Computed values

At the r²SCAN+U level, the Co–Rh exchange defect in CoRh2O4 (cobalt rhodite) (Fd-3m) (charge: 0) shows a swap energy ΔE_swap for two nearby atoms of 1.75 eV.
At the r²SCAN with HSE06 band edges level, a Cd vacancy in wurtz-stannite Li2CdSiS4 (remark: further charges may be stable) shows an unpaired electron number in the q = +2 state of 0.00, an unpaired electron number in the q = 0 state of 0.00, an unpaired electron number in the q = -1 state of 1 and an unpaired electron number in the q = -2 state of 0.00.
At the HSE06 level, the (010) surface of CaNb2O4 (Pbcm) (ending in Ca over 4 O, from the bulk band edges) shows an ionization energy of 1.96 eV.
At the r²SCAN+rVV10 level, a neutral Zn vacancy in Zn4TeSe3 (P-43m) (Zn-rich) shows a defect formation enthalpy ΔHf of 3.13 eV.
At the r2SCAN level, the (100) surface of Sr3AlO4F (I4/mcm) (ending in Sr over 2 O) shows an unoccupied surface-state position below the conduction band edge of 1.54 eV and an average surface stress (fxx + fyy)/2 (positive in tension) of 0.8 N/m.
At the r²SCAN with HSE06 band edges level, Al on Ti's site in geikielite (MgTiO3) (R-3) (in the growth that favours it most) shows a charge-state +2 formation energy (EF at the VB maximum) of 0.79 eV, a charge-state 0 formation energy (EF at the VB maximum) of 1.75 eV and a charge-state -1 formation energy (EF at the VB maximum) of 3.26 eV.
According to r²SCAN with HSE06 band edges, F at the O position in β-magnesium sulphate (site 4c at 0.12 0.25 0.77, in the growth that favours it most) has a charge-state +1 formation energy (EF at the VB maximum) of -1.63 eV, a charge-state 0 formation energy (EF at the VB maximum) of 1.35 eV and a charge-state -1 formation energy (EF at the VB maximum) of 5.49 eV.
At the r²SCAN with HSE06 band edges level, Ni on Mg's site in Ag2MgSiS4 (I-4) (in the growth that favours it most) (remark: further charges may be stable) shows a charge-state +2 formation energy (EF at the VB maximum) of 0.33 eV, a charge-state +1 formation energy (EF at the VB maximum) of -0.23 eV, a charge-state 0 formation energy (EF at the VB maximum) of 0.23 eV, a charge-state -1 formation energy (EF at the VB maximum) of 2.24 eV and a charge-state -2 formation energy (EF at the VB maximum) of 5.47 eV.